How well do first-principles methods describe Ba7Ga4As9 (Pmmn)?

### Density
| source | value | notes |
|---|---|---|
| r2SCAN+rVV10 | 5.42 g/cm³ | calculated |
| expt. | 5.4 g/cm³ | orthorhombic, single crystal, calculated from X-ray cell |